BeSiAsP in Cc by r2SCAN+rVV10 -> E_form -0.37 eV per atom
TaZn2Ga in P4/mmm by r²SCAN -> E_form -0.19 eV per atom
Ba2OTe in P4/nmm, (111) face by r²SCAN (remark: perhaps lowered by a distortion) -> surface energy γ 0.27 J/m²
Ti3GeO8 in P2/m by HSE -> magnetic moment 0.00 μB/atom